{"compound": "rhombohedral magnesium cadmium tin oxide MgCdSn₂O₆", "space_group": "R3, no. 146", "method": "PBE", "remark": "doubtful: it includes the strain energy of another functional's geometry", "heat of formation [eV atom⁻¹]": -1.7}
{"compound": "trigonal tin oxide SnO₂", "space_group": "P3₂21, no. 154", "method": "LDA", "remark": "doubtful: it includes the strain energy of another functional's geometry", "heat of formation [eV atom⁻¹]": -1.5, "measured": "SnO2 (tetragonal, P42/mnm): formation enthalpy = -580.7 kJ/mol (298 K)"}
{"compound": "monoclinic Hf₂SSeTe₂", "space_group": "C2/m, no. 12", "method": "PBE", "heat of formation [eV atom⁻¹]": -1.1}
{"compound": "orthorhombic Bi₂Ba₈AsP", "space_group": "Amm2, no. 38", "method": "rSCAN", "remark": "doubtful: it includes the strain energy of another functional's geometry", "heat of formation [eV atom⁻¹]": -0.9}